DFT results

GGA-PBEsol gives Pt3Pd2 [C2/m] (remark: without LO-TO splitting) a highest optical phonon frequency at Γ of 207 cm^-1. GGA-PBEsol predicts that SnSi2Ge3 [Imm2] (remark: without LO-TO splitting) has a highest optical phonon frequency at Γ of 400 cm^-1. GGA-PBE predicts that Mn2NiZn [P4/mmm] (remark: without LO-TO splitting) has a highest optical phonon frequency at Γ of 235 cm^-1. MACE-MPA-0 (machine-learned potential) predicts that MoGeSi [I4mm] (remark: without LO-TO splitting) has a highest optical phonon frequency at Γ of 317 cm^-1. PBE+D3(BJ) gives SnGeS4 [P2/m] (remark: without LO-TO splitting) a highest optical phonon frequency at Γ of 361 cm^-1. PET-OMat-S (machine-learned potential) predicts that FeCoNi [P3m1] (remark: without LO-TO splitting) has a highest optical phonon frequency at Γ of 268 cm^-1. GGA-PBE predicts that TaNbC2 [P-6m2] (remark: without LO-TO splitting) has a highest optical phonon frequency at Γ of 727 cm^-1. MACE-MPA-0 (machine-learned potential) gives In3P2As [I-4m2] (remark: without LO-TO splitting) a highest optical phonon frequency at Γ of 313 cm^-1. MACE-MPA-0 (machine-learned potential) gives HoScSb2 [R-3m] (remark: without LO-TO splitting) a highest optical phonon frequency at Γ of 214 cm^-1. GGA-PBEsol gives Cd2HgSeTe2 [P3m1] (remark: without LO-TO splitting) a highest optical phonon frequency at Γ of 180 cm^-1. PET-OMAD-S (machine-learned potential) predicts that Ta6C5Si [C2/m] (remark: without LO-TO splitting) has a highest optical phonon frequency at Γ of 676 cm^-1. SevenNet-0 (machine-learned potential) predicts that Ni3Au2 [R-3m] (remark: without LO-TO splitting) has a highest optical phonon frequency at Γ of 267 cm^-1.